Formula & Symmetry & Case & measured & Functional & Result \\
\hline
bismuth ruthenium telluride BiRuTe & P2_1/c & - & - & r²SCAN & density 10.27 g/cm³; energy above competing phases -18 meV/atom; cohesive energy 3.83 eV/atom \\
L12 MnNi3 & - & - & - & r²SCAN & density 8.59 g/cm³; energy above competing phases -33 meV/atom; cohesive energy 4.50 eV/atom; states at Fermi level 0.44 per eV per atom \\
potassium lanthanum copper arsenide KLaCu2As2 & P-3m1 & - & - & r²SCAN & density 5.43 g/cm³; energy above competing phases -10 meV/atom; cohesive energy 3.87 eV/atom; states at Fermi level 0.11 per eV per atom \\
Y3CuGeSe7 & P6_3 & - & density 5.773 g/cm³ (hexagonal, calculated from X-ray cell) & r²SCAN & density 5.63 g/cm³; energy above competing phases 11 meV/atom; cohesive energy 4.64 eV/atom \\
GaSbO4·H2O & P-1 & - & - & r²SCAN & density 4.67 g/cm³; energy above competing phases 168 meV/atom; cohesive energy 4.04 eV/atom \\
Tm-Mn-In-Sn compound TmMn6InSn5 & P-6m2 & - & - & r²SCAN & density 7.98 g/cm³; energy above competing phases -6 meV/atom; states at Fermi level 0.55 per eV per atom \\
Zn2GeS4 & Pmn2_1 & - & - & r²SCAN & density 3.70 g/cm³; energy above competing phases 15 meV/atom; cohesive energy 3.38 eV/atom \\
CoMnV4O12 & C2/m & - & - & r²SCAN+U & density 4.20 g/cm³; energy above competing phases 0 meV/atom \\
A15 Ti3Pt & - & no spin & - & r²SCAN & density 8.88 g/cm³; cohesive energy 5.62 eV/atom; states at Fermi level 1.178 per eV per atom \\
NaAlPH & P3m1 & - & - & r²SCAN & density 1.94 g/cm³; energy above competing phases 20 meV/atom; cohesive energy 3.17 eV/atom \\
Y3VO6 & R-3 & - & - & r²SCAN+U & density 5.05 g/cm³; energy above competing phases 22 meV/atom \\
Fe3B2 & P4/mbm & - & - & GGA-PBEsol & density 7.51 g/cm³; energy above competing phases 55 meV/atom; states at Fermi level 0.82 per eV per atom \\
Nb2C & Pnma & - & Nb2C (hexagonal): density 7.8 g/cm³ (298 K); Nb2C (hexagonal, P63/mmc): cohesive energy 8.1 eV per atom (atomization energy from thermochemical data at 298 K) & r²SCAN & density 7.78 g/cm³; energy above competing phases -65 meV/atom; cohesive energy 7.42 eV/atom; states at Fermi level 0.20 per eV per atom \\
barium titanium oxide BaTi2O5 & Pnma & - & BaTi2O5 (monoclinic, C2): density 5.2 g/cm³ (single crystal) & r²SCAN+U & density 4.71 g/cm³; energy above competing phases 5 meV/atom \\
titanium niobium carbide TiNbC2 & R-3m & - & - & r²SCAN & density 6.39 g/cm³; energy above competing phases 7 meV/atom; cohesive energy 7.43 eV/atom; states at Fermi level 0.30 per eV per atom \\
indium vanadium oxide InV2O6 & C2/m & - & - & r²SCAN & density 5.05 g/cm³; cohesive energy 5.56 eV/atom \\
SrCa(O2)2 & C2/m & - & - & r²SCAN & density 3.81 g/cm³; cohesive energy 4.63 eV/atom \\
Ni-Cu-Al compound NiCuAl & P-3m1 & - & - & r²SCAN & density 7.01 g/cm³; energy above competing phases 67 meV/atom; states at Fermi level 0.39 per eV per atom \\
Sr-Mg-Al compound Sr3Mg2Al9 & Immm & - & - & r²SCAN & density 2.89 g/cm³; energy above competing phases 37 meV/atom; cohesive energy 3.15 eV/atom; states at Fermi level 0.37 per eV per atom \\
tetragonal Sr8Fe8O23 & - & - & - & HSE & density 5.52 g/cm³; energy above competing phases 29 meV/atom \\
Y-Co compound Y3Co & Pnma & no spin & - & r²SCAN & density 5.20 g/cm³; cohesive energy 4.30 eV/atom; states at Fermi level 1.067 per eV per atom \\
Sr2NI & R-3m & - & - & r²SCAN & density 4.85 g/cm³; energy above competing phases -67 meV/atom; cohesive energy 3.71 eV/atom \\
dysprosium cobalt phosphide Dy5Co19P12 & P-62m & - & - & r²SCAN & density 8.54 g/cm³; energy above competing phases 1 meV/atom; states at Fermi level 0.33 per eV per atom \\
Zn2Sn2AsP3 & C2 & - & - & r²SCAN & density 4.79 g/cm³; energy above competing phases 3 meV/atom; cohesive energy 3.08 eV/atom \\